| compound | space group | case | functional | change in volume [%] |
|---|---|---|---|---|
| α-Zr | P63/mmc, hexagonal | under 6 GPa | GGA-PBEsol | -5.518 |
| wurtzite CdSe | P63mc, hexagonal | under 2 GPa | GGA-PBEsol | -3.463 |
| alpha-Ga2O3 | - | under 6 GPa | GGA-PBEsol | -2.566 |
| 3R-CuAlO2 | - | under 4 GPa | GGA-PBEsol | -2.187 |
| yttrium aluminum nitride YAlN2 | P3m1, trigonal | under 1.5 GPa | GGA-PBEsol | -1.060 |
| GaAlAs2 | P3m1 | at 4 GPa | GGA-PBEsol | -4.872 |
| hcp Hf | - | under 4.5 GPa | GGA-PBEsol | -3.612 |
| MoP | P-6m2 | at 2 GPa | GGA-PBEsol | -0.838 |
| lanthanum yttrium oxide LaYO3 | P3m1, trigonal | under 1.5 GPa | GGA-PBEsol | -1.134 |
| GaBPSb | P3m1, trigonal | under 6 GPa | GGA-PBEsol | -5.620 |
| wurtzite AlN | P63mc | at 15 GPa | GGA-PBEsol | -6.348 |
| ordered AlP0.5Sb0.5 | P-4m2, tetragonal | under 1 GPa | GGA-PBEsol | -1.429 |
| hexagonal La2O2S | - | under 8 GPa | GGA-PBEsol | -6.228 |
| calcium zinc nitride Ca2ZnN2 | I4/mmm, tetragonal | under 16 GPa | GGA-PBEsol | -12.77 |
| rhombohedral NaN3 | - | under 7.5 GPa | r²SCAN | -16.42 |
| CaMg2Bi2 | P-3m1 | at 1 GPa | GGA-PBEsol | -2.470 |
| graphite (C) | P63/mmc, hexagonal | under 8 GPa | rev-vdW-DF2 | -10.96 |
| 2H-LiNbS2 | P63/mmc, hexagonal | under 6 GPa | GGA-PBEsol | -5.861 |
| wurtzite GeC | P63mc, hexagonal | under 1.5 GPa | GGA-PBEsol | -0.768 |
| lanthanum silver antimonide LaAgSb2 | P4/nmm, tetragonal | under 2 GPa | GGA-PBEsol | -2.668 |
| rorisite (CaFCl) | P4/nmm | at 2 GPa | GGA-PBEsol | -3.064 |
| hexagonal LiO | P63/mmc, hexagonal | under 3 GPa | GGA-PBEsol | -3.542 |
| α-Ta2C | - | under 3 GPa | GGA-PBEsol | -1.067 |
| sodium zinc antimonide NaZnSb | P4/nmm, tetragonal | under 3 GPa | GGA-PBEsol | -7.276 |